[revPBE] PtSi (space group P2₁3): density of states N(E) averaged over approximately E_F ± 0.2 eV = 0.249 states/eV per atom
[DFT-PBE] Ni₅Pt (space group P2/m): formation energy from the elements = -0.02 eV per atom